DFT results

transition-state theory on rev-vdW-DF2//r2SCAN+rVV10 (no better than guessing on published processes) predicts that the initial uptake of tricarbonyl(trimethylenemethane)ruthenium with no inhibitor on clean (110) surface of tantalum in comparison with amorphous SiO2 bearing 4.1 OH per square nanometer (precursor pressure of 10 Pa) (remark: this method missed its lab check on sticking probabilities; first steps on ideal surfaces, not a film's selectivity; one patch of a glass that a learned potential made; the reference surface relaxed to a lower form; the slab has a lower form; this approach missed its lab check on selectivity; uptake on Ta(110) may be too high) has a log10 of the Ta(110)/SiO2 uptake rate ratio at 150 °C of 8.7.